Computed values

RuVO4 (Cmmm) / PBEsol / DOS within ~0.2 eV of EF: 0.576 states/eV per atom